Calculated properties

[r²SCAN+rVV10 with HSE06 band edges] In(101)–YF3(111) interface: n-SBH = 3.79 eV
[r²SCAN+rVV10 with HSE06 band edges] Sb(0001) on Al2O3(11−20) (corundum structure): n-SBH = 3.35 eV
[r²SCAN+rVV10 with HSE06 band edges] La(111)–KBr(001) interface: n-SBH = 1.04 eV
[r²SCAN+rVV10 with HSE06 band edges] CeO2(111) (Fm-3m) with a Sn(100) (I4_1/amd) overlayer (remark: this method failed a lab check: a barrier's change between two metals on one substrate): n-SBH = 0.75 eV, p-SBH = 2.72 eV